Computed values

When N on Se's site in gamma-InSe (R3m) (on the 3a site with 3 In neighbours at a mean 2.65 Å) is calculated with HSE06 (remark: not checked against measurements), the acceptor level (0/-) above Ev is 0.30 eV and the acceptor level (0/-) below Ec is 0.86 eV.
We ran HISS on a substitutional Hg dopant in cubic diamond (carbon) (total magnetic moment 3 μB for q = +1 and 2 μB for q = 0) (remark: the spin is unsure; this method missed its lab check) and found that its donor level (+/0) above Ev is 2.04 eV and its donor level (+/0) below Ec is 3.98 eV.